DFT results

## Na4MgCu [I422]
PET-OMAD-S (machine-learned potential) results
G_Hill: 6.64 GPa
VRH-averaged elastic modulus E: 17.40 GPa
single-crystal elastic constant C11: 19.13 GPa
single-crystal elastic constant C12: 13.26 GPa
single-crystal elastic constant C13: 9.97 GPa
single-crystal elastic constant C33: 36.36 GPa

## cubic boron nitride
PET-MAD-S 1.6 (machine-learned potential) results
G_Hill: 369.2 GPa
VRH-averaged elastic modulus E: 827.2 GPa
single-crystal elastic constant C11: 727.5 GPa
single-crystal elastic constant C12: 180.7 GPa
single-crystal elastic constant C44: 451.5 GPa
Poisson's ratio νH in the Hill approximation: 0.120
experiment: shear modulus = 405 GPa (cubic, polycrystal, 298 K, binderless sintered, grain size 2-12 um), Young's modulus = 900 GPa (cubic, polycrystal, 298 K, binderless sintered, grain size 2-12 um), C11 = 820 GPa (cubic (c-BN)), C12 = 190 GPa (cubic, 298 K), C44 = 480 GPa (cubic), Poisson's ratio = 0.15 (cubic)

## HgMgSeTe [P3m1]
MACE-MPA-0 (machine-learned potential) results
G_Hill: 14.74 GPa
VRH-averaged elastic modulus E: 39.12 GPa
single-crystal elastic constant C11: 59.11 GPa
single-crystal elastic constant C12: 33.07 GPa
single-crystal elastic constant C13: 22.13 GPa
single-crystal elastic constant C33: 65.51 GPa

## Ag3Fe [Pm-3m]
PET-OMat-S (machine-learned potential) results
remark: not the ground state
G_Hill: 15.56 GPa
VRH-averaged elastic modulus E: 44.34 GPa
single-crystal elastic constant C11: 104.0 GPa
single-crystal elastic constant C12: 95.53 GPa
single-crystal elastic constant C44: 34.21 GPa
Poisson's ratio νH in the Hill approximation: 0.425

## Ti3Pt2Nb [Pmc2_1]
PET-OMat-S (machine-learned potential) results
G_Hill: 39.80 GPa
VRH-averaged elastic modulus E: 109.6 GPa

## GaTlOSe [Pmm2]
MACE-MPA-0 (machine-learned potential) results
G_Hill: 8.98 GPa
VRH-averaged elastic modulus E: 25.27 GPa
Poisson's ratio νH in the Hill approximation: 0.406
longitudinal wave velocity of the polycrystalline aggregate: 2.935 km/s
isotropic aggregate VS: 1.167 km/s
Debye characteristic temperature from elastic data: 138.0 K

## PbSiGe2 [P-4m2]
PET-OMAD-S (machine-learned potential) results
G_Hill: 24.46 GPa
VRH-averaged elastic modulus E: 63.83 GPa
single-crystal elastic constant C11: 90.35 GPa
single-crystal elastic constant C12: 35.85 GPa
single-crystal elastic constant C13: 39.70 GPa
single-crystal elastic constant C33: 79.63 GPa

## zinc-blende SnGe
DFT-PBEsol results
G_Hill: 30.74 GPa
VRH-averaged elastic modulus E: 77.13 GPa
single-crystal elastic constant C11: 81.81 GPa
single-crystal elastic constant C12: 37.69 GPa
single-crystal elastic constant C44: 38.38 GPa

## Mg3SSeTe [Imm2]
MACE-MPA-0 (machine-learned potential) results
G_Hill: 17.21 GPa
VRH-averaged elastic modulus E: 45.97 GPa
Poisson's ratio νH in the Hill approximation: 0.336
longitudinal wave velocity of the polycrystalline aggregate: 4.757 km/s
isotropic aggregate VS: 2.366 km/s
Debye characteristic temperature from elastic data: 260.2 K

## Ti2NbSi2Ge [P2/m]
PET-MAD-S 1.6 (machine-learned potential) results
G_Hill: 50.54 GPa
VRH-averaged elastic modulus E: 133.7 GPa
Poisson's ratio νH in the Hill approximation: 0.323
longitudinal wave velocity of the polycrystalline aggregate: 5.840 km/s
isotropic aggregate VS: 2.987 km/s
Debye characteristic temperature from elastic data: 399.5 K

## Ag2Ni [Immm]
MACE-MPA-0 (machine-learned potential) results
G_Hill: 33.74 GPa
VRH-averaged elastic modulus E: 91.49 GPa
Poisson's ratio νH in the Hill approximation: 0.356
longitudinal wave velocity of the polycrystalline aggregate: 3.933 km/s
isotropic aggregate VS: 1.860 km/s
Debye characteristic temperature from elastic data: 249.5 K

## MgZn3Se4 [Pmm2]
MACE-MPA-0 (machine-learned potential) results
G_Hill: 22.88 GPa
VRH-averaged elastic modulus E: 60.06 GPa
Poisson's ratio νH in the Hill approximation: 0.312
longitudinal wave velocity of the polycrystalline aggregate: 4.302 km/s
isotropic aggregate VS: 2.248 km/s
Debye characteristic temperature from elastic data: 257.5 K

## GeSSe [P3m1]
PBE+D3(BJ) results
G_Hill: 23.05 GPa
VRH-averaged elastic modulus E: 57.99 GPa
single-crystal elastic constant C11: 131.2 GPa
single-crystal elastic constant C12: 42.22 GPa
single-crystal elastic constant C13: 16.28 GPa
single-crystal elastic constant C33: 33.85 GPa

## arsenic mononitride (AsN) [Cmc2_1]
DFT (LDA) results
G_Hill: 45.78 GPa
VRH-averaged elastic modulus E: 108.2 GPa
Poisson's ratio νH in the Hill approximation: 0.181
longitudinal wave velocity of the polycrystalline aggregate: 4.639 km/s
isotropic aggregate VS: 2.895 km/s

## GaScCu2O4 [P-3m1]
DFT-PBEsol results
G_Hill: 50.15 GPa
VRH-averaged elastic modulus E: 135.7 GPa
single-crystal elastic constant C11: 215.7 GPa
single-crystal elastic constant C12: 80.71 GPa
single-crystal elastic constant C13: 109.0 GPa

## AlGaAsSb [P3m1]
PET-MAD-S 1.6 (machine-learned potential) results
G_Hill: 33.98 GPa
VRH-averaged elastic modulus E: 85.63 GPa
single-crystal elastic constant C11: 108.7 GPa
single-crystal elastic constant C12: 41.23 GPa
single-crystal elastic constant C13: 26.26 GPa
single-crystal elastic constant C33: 130.6 GPa